Calculations on a Zn atom (bonded to 4 O; 2.75 Å from the defect) at interstitial H (charge +1; as a hydroxyl; nearest metals Zn at 2.3 Å, Zn at 2.5 Å, In at 2.7 Å, Zn at 2.7 Å and In at 2.9 Å) in amorphous In-Zn oxide (In:Zn = 1:1) with DFT (r2SCAN) (remark: not checked against measurements; a learned potential made the glass; includes a lasting rearrangement of the glass; without the cell's charged background, about 0.2 eV higher per unit of positive charge; with the core hole its sign may differ) yield a Zn 1s binding energy shift without final-state effects, relative to the Zn average in the defect-free film of 0.16 eV and a Zn 1s BE shift (initial state only, same atom, defective minus pristine) of -0.02 eV. Calculations on a Zn atom (bonded to 4 O; to 5 O without the defect; 2.44 Å from the defect) at an O vacancy (charge +2; the missing O was bonded to 2 In, 1 Ga and 1 Zn; nearest metals Ga at 2.1 Å, Zn at 2.4 Å, In at 2.4 Å, In at 2.6 Å and Ga at 3.2 Å) in amorphous In-Ga-Zn oxide (In:Ga:Zn = 2:1:2) with DFT (r2SCAN) (remark: not checked against measurements; a learned potential made the glass; without the cell's charged background, about 0.2 eV higher per unit of positive charge; with the core hole its sign may differ) yield a Zn 1s binding energy shift without final-state effects, relative to the Zn average in the defect-free film of -0.01 eV and a Zn 1s BE shift (initial state only, same atom, defective minus pristine) of 0.29 eV. Calculations on a Zn atom (bonded to 4 O; 3.43 Å from the defect) at an O vacancy holding one H (charge -1; as H on metal; the missing O was bonded to 3 In; nearest metals In at 2.1 Å, In at 2.1 Å, In at 2.3 Å, In at 3.5 Å and Zn at 3.5 Å) in amorphous ternary oxide containing indium and zinc in a mole ratio of 1 to 5 with DFT (r2SCAN) (remark: not checked against measurements; a learned potential made the glass; it may ionize in a larger cell; metals trap two of the electrons, and in HSE06 such forms are almost never as stable as charge +1; without the cell's charged background, about 0.2 eV higher per unit of positive charge; with the core hole its sign may differ) yield a Zn 1s binding energy shift without final-state effects, relative to the Zn average in the defect-free film of -0.19 eV and a Zn 1s BE shift (initial state only, same atom, defective minus pristine) of -0.12 eV. Calculations on a Zn atom (bonded to 3 O; 3.84 Å from the defect) at an O vacancy (charge +2; the missing O was bonded to 1 In, 1 Ga and 1 Zn; nearest metals In at 2.3 Å, Zn at 2.5 Å, Ga at 2.7 Å, In at 3.4 Å and In at 3.5 Å) in amorphous oxide with a metal composition of In:Ga:Zn = 1:1:4 with DFT (r2SCAN) (remark: not checked against measurements; a learned potential made the glass; without the cell's charged background, about 0.2 eV higher per unit of positive charge; with the core hole its sign may differ) yield a Zn 1s binding energy shift without final-state effects, relative to the Zn average in the defect-free film of 0.70 eV and a Zn 1s BE shift (initial state only, same atom, defective minus pristine) of -0.02 eV. Calculations on a Zn atom (with a share of the trapped electrons; neighbours O at 2.00, 2.02 and 2.05 Å; nearest metal Zn at 2.51 Å; 1.75 Å from the defect) at an O vacancy (charge 0; the missing O was bonded to 1 Ga and 3 Zn; nearest metals Zn at 1.7 Å, Zn at 1.8 Å, Ga at 1.8 Å, Zn at 2.6 Å and In at 3.4 Å) in InGaZnO4 (amorphous) with DFT (r2SCAN) (remark: not checked against measurements; a learned potential made the glass; with the core hole its sign may differ) yield a Zn 1s binding energy shift without final-state effects, relative to the Zn average in the defect-free film of 0.89 eV and a Zn 1s BE shift (initial state only, same atom, defective minus pristine) of 0.70 eV. With DFT (r2SCAN), we obtain for a Zn atom (neighbours O at 1.97, 2.04, 2.06 and 2.25 Å; H at 1.66 Å; nearest metal Zn at 2.98 Å; 1.66 Å from the defect) at interstitial H (charge -1; as H on metal; nearest metals Zn at 1.7 Å, Ga at 1.7 Å, Zn at 2.8 Å, Zn at 2.9 Å and Ga at 3.1 Å) in amorphous In-Ga-Zn oxide (In:Ga:Zn = 5:1:3) (remark: not checked against measurements; a learned potential made the glass; usually not the lowest form at this charge; includes a lasting rearrangement of the glass; without the cell's charged background, about 0.2 eV higher per unit of positive charge; with the core hole its sign may differ) a Zn 1s binding energy shift without final-state effects, relative to the Zn average in the defect-free film of 0.11 eV and a Zn 1s BE shift (initial state only, same atom, defective minus pristine) of 0.41 eV. Calculations on a Zn atom (bonded to 4 O; 3.94 Å from the defect) at an O vacancy holding two H (charge 0; as two H on metals; the missing O was bonded to 4 In; nearest metals In at 1.9 Å, In at 2.4 Å, In at 2.6 Å, In at 3.5 Å and In at 3.6 Å) in amorphous In-Ga-Zn oxide (In:Ga:Zn = 2:1:1) with DFT (r2SCAN) (remark: not checked against measurements; a learned potential made the glass; includes a lasting rearrangement of the glass; with the core hole its sign may differ) yield a Zn 1s binding energy shift without final-state effects, relative to the Zn average in the defect-free film of -0.27 eV and a Zn 1s BE shift (initial state only, same atom, defective minus pristine) of 0.22 eV. Calculations on a Zn atom (neighbours O at 1.85, 1.98 and 2.03 Å; H at 1.69 Å; nearest metal Zn at 2.83 Å; 1.69 Å from the defect) at an O vacancy holding two H (charge +2; as one H on metal and a hydroxyl; the missing O was bonded to 2 In and 2 Zn; nearest metals Zn at 2.0 Å, In at 2.1 Å, In at 2.6 Å, Zn at 3.0 Å and Zn at 3.0 Å) in amorphous ternary oxide containing indium and zinc in a mole ratio of 1 to 2 with DFT (r2SCAN) (remark: not checked against measurements; a learned potential made the glass; without the cell's charged background, about 0.2 eV higher per unit of positive charge; with the core hole its sign may differ) yield a Zn 1s binding energy shift without final-state effects, relative to the Zn average in the defect-free film of 0.84 eV and a Zn 1s BE shift (initial state only, same atom, defective minus pristine) of 0.54 eV. With DFT (r2SCAN), we obtain for a Zn atom (bonded to 4 O; 2.87 Å from the defect) at an O vacancy holding one H (charge +1; as H on metal; the missing O was bonded to 2 Ga and 1 Zn; nearest metals Ga at 1.7 Å, Zn at 2.9 Å, Ga at 3.0 Å, Zn at 3.4 Å and Zn at 3.4 Å) in amorphous Ga-Zn oxide (Ga:Zn = 1:2) (remark: not checked against measurements; a learned potential made the glass; without the cell's charged background, about 0.2 eV higher per unit of positive charge; with the core hole its sign may differ) a Zn 1s binding energy shift without final-state effects, relative to the Zn average in the defect-free film of -0.16 eV and a Zn 1s BE shift (initial state only, same atom, defective minus pristine) of -0.26 eV. Calculations on a Zn atom (bonded to 4 O; 3.67 Å from the defect) at an O vacancy (charge 0; the missing O was bonded to 3 In and 1 Zn; nearest metals In at 1.9 Å, In at 2.2 Å, Zn at 2.3 Å, In at 2.3 Å and Zn at 3.2 Å) in amorphous In-Ga-Zn oxide (In:Ga:Zn = 4:2:3) with DFT (r2SCAN) (remark: not checked against measurements; a learned potential made the glass; it may ionize in a larger cell; with the core hole its sign may differ) yield a Zn 1s binding energy shift without final-state effects, relative to the Zn average in the defect-free film of 0.25 eV and a Zn 1s BE shift (initial state only, same atom, defective minus pristine) of -0.04 eV. Calculations on a Zn atom (bonded to 4 O; 3.45 Å from the defect) at an O vacancy holding one H (charge -1; as H on metal; the missing O was bonded to 3 Ga; nearest metals Ga at 1.4 Å, Ga at 1.6 Å, Ga at 2.2 Å, Ga at 3.4 Å and Zn at 3.4 Å) in amorphous ternary oxide containing gallium and zinc in a mole ratio of 2 to 1 with DFT (r2SCAN) (remark: not checked against measurements; a learned potential made the glass; metals trap two of the electrons, and in HSE06 such forms are almost never as stable as charge +1; without the cell's charged background, about 0.2 eV higher per unit of positive charge; with the core hole its sign may differ) yield a Zn 1s binding energy shift without final-state effects, relative to the Zn average in the defect-free film of -0.28 eV and a Zn 1s BE shift (initial state only, same atom, defective minus pristine) of -0.36 eV. With DFT (r2SCAN), we obtain for a Zn atom (neighbours O at 1.88, 1.90 and 2.39 Å; H at 1.75 Å; nearest metal Zn at 2.70 Å; 1.75 Å from the defect) at an O vacancy holding one H (charge +1; as H on metal; the missing O was bonded to 2 In and 2 Zn; nearest metals In at 2.1 Å, Zn at 2.2 Å, In at 2.5 Å, Zn at 2.7 Å and Zn at 2.7 Å) in amorphous ternary oxide containing indium and zinc in a mole ratio of 1 to 3 (remark: not checked against measurements; a learned potential made the glass; without the cell's charged background, about 0.2 eV higher per unit of positive charge; with the core hole its sign may differ) a Zn 1s binding energy shift without final-state effects, relative to the Zn average in the defect-free film of 1.57 eV and a Zn 1s BE shift (initial state only, same atom, defective minus pristine) of 0.37 eV. With DFT (r2SCAN), we obtain for a Zn atom (bonded to 5 O; to 4 O without the defect; 3.63 Å from the defect) at an O vacancy holding one H (charge -1; as H on metal; the missing O was bonded to 2 In and 2 Zn; nearest metals In at 1.6 Å, In at 1.9 Å, In at 2.5 Å, Zn at 2.5 Å and Zn at 2.8 Å) in amorphous oxide with a metal composition of In:Ga:Zn = 5:1:6 (remark: not checked against measurements; a learned potential made the glass; it may ionize in a larger cell; metals trap two of the electrons, and in HSE06 such forms are almost never as stable as charge +1; includes a lasting rearrangement of the glass; without the cell's charged background, about 0.2 eV higher per unit of positive charge; with the core hole its sign may differ) a Zn 1s binding energy shift without final-state effects, relative to the Zn average in the defect-free film of 0.00 eV and a Zn 1s BE shift (initial state only, same atom, defective minus pristine) of -0.54 eV. Calculations on a Zn atom (bonded to 4 O; 3.53 Å from the defect) at an O vacancy (charge 0; the missing O was bonded to 2 Ga and 1 Zn; nearest metals Ga at 1.4 Å, Zn at 1.8 Å, Ga at 2.1 Å, Ga at 3.3 Å and Zn at 3.3 Å) in amorphous Ga-Zn oxide (Ga:Zn = 1:1) with DFT (r2SCAN) (remark: not checked against measurements; a learned potential made the glass; with the core hole its sign may differ) yield a Zn 1s binding energy shift without final-state effects, relative to the Zn average in the defect-free film of -0.16 eV and a Zn 1s BE shift (initial state only, same atom, defective minus pristine) of 0.03 eV. With DFT (r2SCAN), we obtain for a Zn atom (neighbours O at 1.91, 2.02, 2.16 and 2.16 Å; H at 1.73 Å; nearest metal In at 2.98 Å; 1.73 Å from the defect) at an O vacancy holding one H (charge -1; as H on metal; the missing O was bonded to 2 In, 1 Ga and 1 Zn; nearest metals Zn at 1.8 Å, In at 1.8 Å, Zn at 2.5 Å, In at 2.7 Å and In at 3.5 Å) in amorphous oxide with a metal composition of In:Ga:Zn = 4:1:1 (remark: not checked against measurements; a learned potential made the glass; it may ionize in a larger cell; metals trap two of the electrons, and in HSE06 such forms are almost never as stable as charge +1; without the cell's charged background, about 0.2 eV higher per unit of positive charge; with the core hole its sign may differ) a Zn 1s binding energy shift without final-state effects, relative to the Zn average in the defect-free film of 0.25 eV and a Zn 1s BE shift (initial state only, same atom, defective minus pristine) of 0.37 eV. With DFT (r2SCAN), we obtain for a Zn atom (bonded to 4 O; 3.92 Å from the defect) at an O vacancy (charge 0; the missing O was bonded to 1 In, 2 Ga and 1 Zn; nearest metals In at 1.4 Å, Ga at 1.8 Å, Zn at 2.5 Å, Ga at 2.5 Å and Ga at 3.5 Å) in amorphous In-Ga-Zn oxide (In:Ga:Zn = 1:2:1) (remark: not checked against measurements; a learned potential made the glass; with the core hole its sign may differ) a Zn 1s binding energy shift without final-state effects, relative to the Zn average in the defect-free film of 0.03 eV and a Zn 1s BE shift (initial state only, same atom, defective minus pristine) of -0.01 eV.